r²SCAN ΔSCF on r²SCAN+rVV10 geometries gives a surface Ir atom (bonded to 9 Ir, and to Co of the adsorbate; level with the adsorbate-free surface's top heavy atom) beside intact adsorbed CoCp(CO)2 on bare (111)-oriented iridium surface (surface coverage 0.98 nm⁻²) (remark: its lab check passed, but had no case like this; partly dissociated, with a bond stretched by over 18%; at best metastable, as a reacted form is lower) an Ir 4f7/2 binding energy (referenced to the Fermi level, calibrated to one measured line) of 60.36 eV, an Ir 4f7/2 relative binding energy (substrate line set to zero) of -0.45 eV, an Ir 4f7/2 initial-state shift vs. the substrate line of -0.43 eV and a final-state contribution to the Ir 4f7/2 core-level shift relative to the substrate peak of -0.02 eV.